Computed values

MoIr3BeSi2 [Pnma] was studied in GGA-PBEsol, where its incompressibility equals 276 GPa. Within phonons at Γ and the response to a field (r²SCAN+rVV10), AuAlSnTe4 [I-4] (temperature: 600, bands: hse06, carriers: holes, doping: 19) is found to have an AMSET input static dielectric constant ε0 of 14.4 and an effective polar optical phonon energy ħω_po of 19 meV. Within r²SCAN, the (331) surface of LuMgZn2 [Fm-3m] is found to have an E_surf of 1.36 J m⁻². Within r²SCAN, Ba4Si4O11 [P21] is found to have a formation energy per atom of -3.10 eV/atom. CuAu2TaSe4 [P-42m] (temperature: 600, bands: hse06, carriers: electrons, doping: 19) was studied in strained cells' stresses (r²SCAN), where its longitudinal elastic constant supplied to AMSET equals 59 GPa. Within r²SCAN, the (010) face of CsLiGa2S2Cl4 [C2/c] is found to have an E_surf of 0.06 J m⁻². Sr3Hg3Sb4 [P21/m] was studied in HSE, where its calculated band gap equals 0.00 eV. HfIrSn [P-62c] was studied in r²SCAN, where its magnetic moment per atom equals 0.00 μB per atom. Hg2Cd2ZnTe5 [I-4m2] was studied in r²SCAN+rVV10, where its crystal density equals 6.63 g/cm3, its decomposition energy (negative if stable) equals 11 meV/atom and its cohesive energy (E_coh) equals 2.20 eV/atom. Within HSE, TlV3O8 [P21/m] is found to have a calculated smallest direct gap of 3.07 eV. GeSb2O5 [Cmc2_1] was studied in r²SCAN+rVV10 with the gap of HSE06, with independent particles, where its k_film(193 nm) equals 0.97 and its film n at 193 nm equals 2.43. VW7 [Im-3m] was studied in r²SCAN+rVV10, where its magnetic moment per atom equals 0.00 μB per atom.